tetragonal CuMg14AlO16 [No. 123]
functional: r²SCAN
specific heat at constant volume at 298 K: 0.864 J/(g K)

K2MnF6 [Fm-3m]
functional: r2SCAN+U
specific heat at constant volume at 298 K: 0.761 J/(g K)

triclinic AgPdF6 [No. 2]
functional: r²SCAN
specific heat at constant volume at 298 K: 0.506 J/(g K)

monoclinic KLaP2S6 [No. 14]
functional: r²SCAN
specific heat at constant volume at 298 K: 0.498 J/(g K)

OsTe2 [Pnnm]
functional: r²SCAN
specific heat at constant volume at 298 K: 0.160 J/(g K)

HgC4N3H5Cl2 [P21/m]
functional: r2SCAN+rVV10
specific heat at constant volume at 298 K: 0.491 J/(g K)

tetragonal BeCN2 [No. 119]
functional: r²SCAN
specific heat at constant volume at 298 K: 1.09 J/(g K)

Nd3CuSiS7 [P63]
functional: r²SCAN
specific heat at constant volume at 298 K: 0.358 J/(g K)